Simulation summary

HSE run on AgCu2Al2 [P4/mbm], (100) surface, 10.7 Å film (remark: doubtful: it includes the strain energy of another functional's geometry) finished: surface energy σ = 1.0 J/m^2
HSE run on Mg₂CuNiGe₂, (010)-oriented slab, approximately 12 Å in thickness, {001}-oriented in the parent tetragonal frame, cadmium in place of the outermost magnesium finished: electron work function = 4.3 eV
HSE run on CoNi₅ [P4/mmm], (101) surface plane, thickness t = 11.9 Å (remark: doubtful: the cells may be in different spin or electronic states, so their differences needn't come from the stated change) finished: electronic density of states near the Fermi level (within about 0.2 eV) = 0.273 states/eV per atom, spin polarization near EF = -19.08 %, maximum local spin moment = 2.160 μB
HSE run on L12 Pt₃Sn finished: electronic density of states near the Fermi level (within about 0.4 eV) = 0.238 states/eV per atom
LDA run on Sc3GaN4 [P-43m] finished: mean atomic volume = 13 Å^3/atom
HSE run on Cs₆Fe₂O₅ [Cm], Cs-site Ba (Ba_Cs) (18-fold site), 1 out of 12 finished: calculated maximum gap around the Fermi energy = 2.582 eV, calculated occupied-unoccupied gap = 0.000 eV
GGA-PBEsol run on Rh₂AgSn₂, (100)-oriented slab, roughly 11 angstroms thick, using the ordered phase's crystallographic axes, outermost rhodium atoms replaced by palladium finished: electron work function = 4.8 eV
HSE run on Nb₄Mo [I4/m], (110) surface plane, thickness t = 20.6 Å finished: electron work function = 3.7 eV